1. NaZr4Se5 (R3m): DFT-r2SCAN energy advantage of parallel spin alignment over the best alternative arrangement 0.0 meV per magnetic atom
2. 4H-SiC with aluminum and arsenic doping concentrations of 10^18.4 and 10^20 cm⁻³, respectively, annealed at 2050 °C after growth at 2050 °C with an anion share of 1 and a hydrogen pressure of 10^−1 bar: r2SCAN (remark: hydrogen from H2 or its compound with the anion, whichever gives it the lower chemical potential) acceptor ionization energy 0.160 eV, supersaturation Δμ 1.13 eV